Simulation summary

1. orthorhombic Hf$_2$ZrNbO$_8$ (Pmm2, No. 25): PBE volume 11.2 A^3/atom